crystal  symmetry  functional  remark  electron effective mass [electron masses]
monoclinic Ca$_{5}$SrSe$_{6}$  C2/m  HSE06 hybrid DFT  doubtful  0.38
monoclinic Al$_{2}$Ga$_{2}$PSb$_{3}$  Cm  r2SCAN meta-GGA  -  0.13
tetragonal bismuth niobate (BiNbO$_{4}$)  I4$_{1}$/a  DFT (PBEsol)  -  0.97
cubic VRbCl$_{6}$  F$\bar{4}$3m  EV93  doubtful  2.89
monoclinic Sb$_{4}$Te$_{4}$I$_{3}$Cl  Cm  rVV10  -  0.19
tetragonal Ca$_{2}$BaPAs  P4mm  HSE06 hybrid DFT  -  0.31
orthorhombic AlGa$_{2}$InSb$_{4}$  Amm2  r2SCAN meta-GGA  doubtful  0.04
rhombohedral SrRb$_{2}$Se$_{2}$O$_{8}$  R$\bar{3}$m  DFT (PBEsol)  -  0.50
K3BiF6  R3  vdW-DF-cx  -  1.67
cubic ZnMgK$_{2}$F$_{6}$  Fm$\bar{3}$m  WC  -  0.52
Sn3ZnO4  Amm2  mBJ  -  0.39
In2Al2AsSb3  Pmm2  HSE06 hybrid DFT  -  0.07
CuYTe2  R3m  WC  doubtful: the gap is so narrow that the bands may be inverted  2.74
cubic CoNbSi  F$\bar{4}$3m  r2SCAN meta-GGA  -  0.23
RbLiHgTe2  I-4m2  r2SCAN meta-GGA  -  0.14
tetragonal AlGaAg$_{2}$Se$_{4}$  I$\bar{4}$2m  HSE06 hybrid DFT  -  0.14
SrYCuSe3  Cmcm  HLE16  -  0.75
rhombohedral KRbH$_{2}$  R3m  DFT (PBEsol)  -  0.46
Cs2MgSiS4  I-42m  r2SCAN+D3(BJ)-ATM+SOC  -  0.35
orthorhombic AlAuS$_{2}$  Pccm  rev-vdW-DF2  -  0.38
SrMgNI  P63mc  DFT (PBEsol)  -  0.20
monoclinic AlBiTe$_{3}$  P2$_{1}$/m  HSE06 hybrid DFT  -  0.23
rhombohedral Al$_{3}$InSc$_{4}$N$_{8}$  R3m  r2SCAN meta-GGA  -  0.43
triclinic PtBaS$_{6}$  P$\bar{1}$  HSE06 hybrid DFT  doubtful  0.86
CdHg3F8  Pm  DFT (PBEsol)  -  0.25
monoclinic Zn$_{6}$TeS$_{4}$Se  Cm  GLLB-SC  -  0.17
monoclinic HgZn$_{2}$SbI$_{3}$  Pm  r2SCAN meta-GGA  -  0.14
rhombohedral Ga$_{3}$In$_{2}$AsP$_{4}$  R3m  MGGAC  -  0.15
monoclinic Na$_{2}$KN$_{9}$  C2/m  rev-vdW-DF2  doubtful  1.25
cubic Cd$_{4}$TeSe$_{3}$  P$\bar{4}$3m  DFT (PBEsol)  -  0.04
Cs2LiIrCl6  Fm-3m  optB88-vdW  -  0.78
rhombohedral ZnLaPO  R$\bar{3}$m  mTASK  -  0.29